LAK + Boltzmann transport with a constant relaxation time run on tetragonal Hf₃Si₂ (P4/mbm), geometry optimized at the r²SCAN level (remark: the same calculation in r2SCAN missed its lab check on Hall coefficients for a constant mean free path; a component's sign depends on the scattering that is assumed) finished: low-field Hall coefficient R_0 for H ∥ a at T = 295 K = -1.25 ×10⁻¹⁰ m³/C, ordinary weak-field Hall coefficient at 295 K with the field along the c axis (negative for electron-like carriers) = 3.80 ×10⁻¹⁰ m³/C, orientation-averaged normal Hall coefficient at 295 K (low field, negative for n-type conduction) = 0.430 ×10⁻¹⁰ m³/C
r²SCAN+SOC + Boltzmann transport with a constant relaxation time run on cubic YCd₃ (Fm3̄m), geometry optimized at the r²SCAN level (remark: the same calculation in r2SCAN missed its lab check on Hall coefficients for a constant mean free path) finished: ordinary Hall effect (OHE) coefficient at 295 K (weak field, negative for electrons) = -4.06 ×10⁻¹⁰ m³/C
HSE06 + Boltzmann transport with a constant relaxation time run on ZrGa2-type Al₂Ti, r2SCAN-optimized geometry with lattice parameters a < c < b (remark: the same calculation in r2SCAN missed its lab check on Hall coefficients for a constant mean free path) finished: low-field Hall coefficient R_0 for H ∥ a at T = 295 K = -3.41 ×10⁻¹⁰ m³/C, ordinary Hall coefficient for B ∥ b and ω_cτ ≪ 1 at 295 K (R_H < 0 for electrons) = 0.766 ×10⁻¹⁰ m³/C, ordinary weak-field Hall coefficient at 295 K with the field along the c axis (negative for electron-like carriers) = 1.45 ×10⁻¹⁰ m³/C, orientation-averaged normal Hall coefficient at 295 K (low field, negative for n-type conduction) = -0.398 ×10⁻¹⁰ m³/C
LAK + Boltzmann transport with a constant mean free path run on C15 TiCr₂, geometry optimized at the r²SCAN level (remark: the same calculation in r2SCAN missed its lab check; the mean Hall coefficient's sign depends on the scattering that is assumed) finished: ordinary Hall effect (OHE) coefficient at 295 K (weak field, negative for electrons) = -2.34 ×10⁻¹⁰ m³/C
PBEsol + Boltzmann transport with a constant relaxation time run on PdSn3 (Cmce), r2SCAN structure, axes b < c < a (remark: the same calculation in r2SCAN missed its lab check on Hall coefficients for a constant mean free path) finished: low-field Hall coefficient R_0 for H ∥ a at T = 295 K = -5.52 ×10⁻¹⁰ m³/C, ordinary Hall coefficient for B ∥ b and ω_cτ ≪ 1 at 295 K (R_H < 0 for electrons) = 0.849 ×10⁻¹⁰ m³/C, ordinary weak-field Hall coefficient at 295 K with the field along the c axis (negative for electron-like carriers) = -1.52 ×10⁻¹⁰ m³/C, orientation-averaged normal Hall coefficient at 295 K (low field, negative for n-type conduction) = -2.06 ×10⁻¹⁰ m³/C
HSE06 + Boltzmann transport with a constant relaxation time run on cubic Ca₃Ag₈ (Im3̄m), geometry optimized at the r²SCAN level (remark: the same calculation in r2SCAN missed its lab check on Hall coefficients for a constant mean free path) finished: ordinary Hall effect (OHE) coefficient at 295 K (weak field, negative for electrons) = -4.49 ×10⁻¹⁰ m³/C
r²SCAN + Boltzmann transport with a constant mean free path run on 1T-nickel ditelluride, geometry optimized at the r²SCAN level (remark: this method missed its lab check; without dispersion, so weakly bound layers or chains may lie too far apart; a component's sign depends on the scattering that is assumed) finished: low-field Hall coefficient R_0 for H ∥ a at T = 295 K = -2.73 ×10⁻¹⁰ m³/C, ordinary weak-field Hall coefficient at 295 K with the field along the c axis (negative for electron-like carriers) = -2.56 ×10⁻¹⁰ m³/C, orientation-averaged normal Hall coefficient at 295 K (low field, negative for n-type conduction) = -2.67 ×10⁻¹⁰ m³/C
LAK + Boltzmann transport with a constant relaxation time run on Ta2N (P-3m1), r2SCAN structure (remark: the same calculation in r2SCAN missed its lab check on Hall coefficients for a constant mean free path) finished: low-field Hall coefficient R_0 for H ∥ a at T = 295 K = -1.42 ×10⁻¹⁰ m³/C, ordinary weak-field Hall coefficient at 295 K with the field along the c axis (negative for electron-like carriers) = -1.64 ×10⁻¹⁰ m³/C, orientation-averaged normal Hall coefficient at 295 K (low field, negative for n-type conduction) = -1.49 ×10⁻¹⁰ m³/C